First-principles data

Q: What does r2SCAN+D3(BJ) give for the (100) facet of tetragonal Ti₃Sn (I4/mmm) (t_film = 6.0 Å)?
A: The work function is 4.12 eV.

Task: estimate the PET-OMat-S (machine-learned potential) result for the (11-20) facet of trigonal Mg₂Cd₂S₃Te (P3m1) (t_film = 10.5 Å).
Answer: surface energy 0.26 J/m2

Q: What does vdW-DF give for the (010) facet of orthorhombic YAlO₃ (Pmc2₁) (t_film = 11.3 Å)?
A: The ionization energy is 6.07 eV.

Q: What does DFT (r2SCAN) give for a neutral sodium antisite on the barium site (Na_Ba) in rhombohedral NaBa₃SbO₆ (R-3c) (44-atom host supercell)?
A: The net spin moment of the cell is 1 μB and the largest spin moment on one atom is 0.067 μB.

Q: What does DFT (r2SCAN) give for tetragonal NbMo₄Pt₂Cu (P-4m2)?
A: The density of states within about 0.4 eV of the Fermi level is 0.724 states/eV per atom.

Q: What does r2SCAN+SOC give for the (010) facet of orthorhombic ScHfGe₄ (Amm2) (t_film = 7.6 Å)?
A: The theoretical band gap is 0.00 eV.

Q: What does WC give for the (10-11) surface of Au4In2Sb (R-3m) (15.6 Å film)?
A: The work function is 4.51 eV.

Task: estimate the rVV10 result for a sheet of Sb2SSeI2 (Pm) (3 layers).
Answer: cleavage energy 0.31 J/m2

Q: What does DFT (PBEsol) give for a neutral bromine antisite on the sulfur site (Br_S) (3-fold site) in monoclinic MgMnBi₂S₄Br₂ (C2/m) (vs. pure elements, 30 atoms/cell) (remark: not the ground state)?
A: The formation energy is 0.66 eV.

Task: estimate the DFT (r2SCAN) result for the (110) facet of cubic SrLaAuGe (F-43m) (t_film = 10.6 Å).
Answer: surface energy 0.70 J/m2

Q: What does DFT (r2SCAN) give for a neutral Zn vacancy (next to 8 La) in CaLa2Zn3 (P4/mmm) (24-atom cell, from the pure elements)?
A: The formation energy is 1.00 eV.

Task: estimate the mBEEF result for Ag2ZrCl6 (R-3) (remark: doubtful: it includes the strain energy of another functional's geometry).
Answer: formation energy -1.41 eV/atom

Task: estimate the hybrid DFT (HSE06) result for the (001) facet of orthorhombic YNiAl₃ (Pnma) (t_film = 5.3 Å).
Answer: density of states within about 0.2 eV of the Fermi level 0.436 states/eV per atom

Task: estimate the DFT (r2SCAN) result for the neutral strontium vacancy (V_Sr) (site 2 of 2) in rhombohedral Sr₄AuN₂I (R-3m) (vs. pure elements, 32 atoms/cell).
Answer: formation energy 4.12 eV

Q: What does HSE12 give for the (001) facet of tetragonal IrNi₂ (I4/mmm) (t_film = 20.6 Å)?
A: The density of states within about 0.2 eV of the Fermi level is 0.792 states/eV per atom.

Q: What does SevenNet-l3i5 (machine-learned potential) give for rhombohedral Hf₆NO (R-3)?
A: The volume is 17.4 Å³/atom.